{"compound": "amorphous InGaZnO4", "system": "In atom (bonded to 5 O and 1 H; to 6 O without the defect; 2.30 Å from the defect) at an O vacancy holding two H (charge +2; as one H on metal and a hydroxyl; the missing O was bonded to 3 In and 1 Zn; nearest metals Zn at 1.7 Å, In at 2.2 Å, In at 2.3 Å, In at 2.5 Å and Zn at 3.0 Å)", "method": "LAK on r²SCAN geometries", "remark": "such values missed their lab check, which had only other elements; a learned potential made the glass", "quadrupole coupling C_Q of ¹¹⁵In [MHz]": 216}